DFT results

When a GaIn₃P₄ layer with thickness d = 1 µm and doping N = 3·10¹⁶ cm⁻³ is calculated with PBEsol, the energy above the binaries is 16.0 meV per atom.

We ran PBEsol on a WZ-GaInN₂ layer (thickness d = 10 µm, doping N = 6 × 10¹⁵ cm⁻³) and found that its energy above the binaries is 77.2 meV per atom.

We ran PBEsol on GaIn3As4 at −1.3% strain and found that its energy above the binaries is 13.2 meV per atom.

We ran PBEsol on a 10 µm 4H-GaN drift layer doped at 7×10¹⁵ cm⁻³ and found that its energy above the binaries is 3.4 meV per atom.

We ran PBEsol on 7e15 cm-3 doped 3C-SiC of thickness 10 µm and found that its energy above the binaries is 0.0 meV per atom.

When a 20 µm 4H-Al₃GaN₄ drift layer doped at 4×10¹⁵ cm⁻³ is calculated with PBEsol, the energy above the binaries is 12.8 meV per atom.

When 3e15 cm-3 doped 3C-BP of thickness 20 µm is calculated with PBEsol, the energy above the binaries is 0.0 meV per atom.

When AlGaIn₂Sb₄ (strain: −0.7%) is calculated with PBEsol, the energy above the binaries is 12.2 meV per atom.

When a GaP layer with thickness d = 1.3 µm and doping N = 1·10¹⁶ cm⁻³ is calculated with PBEsol, the energy above the binaries is 0.0 meV per atom.

When 10 µm of 4H-C, doped to 2e15 cm⁻³ is calculated with PBEsol, the energy above the binaries is 9.4 meV per atom.

We ran PBEsol on 0.95 µm of Ga4As3P, doped to 1e15 cm⁻³ and found that its energy above the binaries is 6.2 meV per atom.